| Crystal | System | Theory | Remark | Electronic reaction energy [eV] | Reaction free energy with each gas at 1 bar (200 °C) [eV] | Reaction free energy with each gas at 1 bar (300 °C) [eV] | Reaction free energy with each gas at 1 bar (400 °C) [eV] |
|---|---|---|---|---|---|---|---|
| the reaction MoF6(g) + B2H6(g) → Mo(s) + 2 BF3(g) + 3 H2(g) | - | RPBE//rev-vdW-DF2 | this method missed its lab check, putting depositions too far uphill | -4.52 | -6.59 | -6.96 | -7.32 |
| reaction Ru(cymene)(tmm)(g) + 7 N2H4(g) → Ru(s) + 14 HCN(g) + 17 H2(g) | cymene: p-cymene, tmm: trimethylenemethane | optB88-vdW//rev-vdW-DF2 | this method missed its lab check, putting depositions too far uphill | 15.86 | -4.17 | -7.38 | -10.64 |